{"formula": "ruthenium aluminide (RuAl)", "sg": "Pm-3m", "case": "shear plane (112), shear direction [11-1], remaining stresses zero", "xc": "DFT (PBEsol)", "remark": "not checked against measurements; in r2SCAN an instability sets in before the peak", "engineering shear strain at peak shear stress [%]": 28}
{"formula": "titanium (Ti)", "sg": "P6_3/mmc", "case": "shear plane (0001), shear direction [1-100], remaining stresses zero", "xc": "DFT (PBEsol)", "remark": "not checked against measurements; in r2SCAN the structure is unstable, or nearly so, even before it's strained; sensitive to the electronic smearing; earlier instabilities weren't tested", "engineering shear strain at peak shear stress [%]": 17.5}